DFT results

The reaction Ta(NMe2)5 → C10H29N5Ta* + H* (by C-H scission; Ta(NMe2)5 = pentakis(dimethylamido)tantalum) at a full inhibitor layer of (dimethylamino)trimethylsilane (bound by SiMe3(NMe2) → SiC5H14N* + ½ H2; 1.9 per nm²) on clean (0001) facet of Ru (1.57 nm² periodic slab model) was studied in rev-vdW-DF2//r2SCAN+rVV10 (remark: not checked against measurements; an unconfirmed saddle; the inhibitors move aside, over an unknown barrier), where its ETS relative to the separated reactants equals 0.31 eV, its ΔE‡ (from the adsorbed state) equals 0.85 eV and its inhibitor-induced shift in transition-state energy (inhibited minus uninhibited surface, each at its best site) equals 1.77 eV.

Within rev-vdW-DF2//r2SCAN+rVV10, the reaction Mo(PhEt)2 → C16H19Mo* + H* (by C-H scission; Mo(PhEt)2 = bis(ethylbenzene)molybdenum) at a full inhibitor layer of 3-hexyne (bound by hexyne → C6H9* + ½ H2; 3.3 per nm²) on clean (110) facet of Mo (1.54 nm² periodic slab model) (remark: not checked against measurements; a structure isn't fully relaxed) is found to have an ETS relative to the separated reactants of 1.52 eV, an inhibitor-induced shift in transition-state energy (inhibited minus uninhibited surface, each at its best site) of 4.60 eV and an E(adsorbed products) − E(separated reactants) of 0.67 eV.

Within r2SCAN+rVV10, the reaction Ru(tmm)(CO)3 → C7H5O3Ru* + H* (by C-H scission; Ru(tmm)(CO)3 = tricarbonyl(trimethylenemethane)ruthenium) at a full inhibitor layer of acetylacetone (enol) (bound by Hacac → C5H7O2* + ½ H2; 2.4 per nm²) on clean (111) facet of Pt (1.67 nm² periodic slab model) (remark: not checked against measurements) is found to have an ETS relative to the separated reactants of 2.05 eV, a ΔE‡ (from the adsorbed state) of 2.73 eV, an inhibitor-induced shift in transition-state energy (inhibited minus uninhibited surface, each at its best site) of 5.08 eV and an E(adsorbed products) − E(separated reactants) of 1.14 eV.

Within rev-vdW-DF2//r2SCAN+rVV10, the reaction Mo(PhEt)2 → C16H19Mo* + H* (by C-H scission, on the surface's metal atoms; Mo(PhEt)2 = bis(ethylbenzene)molybdenum) at a full inhibitor layer of butanethiol (bound by BuSH → C4H9S* + ½ H2; 5.6 per nm²), less one molecule per cell, on bare TiN(100) surface (1.78 nm² periodic slab model) (remark: not checked against measurements; a structure isn't fully relaxed; from a constrained structure, not a true saddle; the reference layer relaxed to a lower form) is found to have an ETS relative to the separated reactants of 3.02 eV and an inhibitor-induced shift in transition-state energy (inhibited minus uninhibited surface, each at its best site) of 2.83 eV.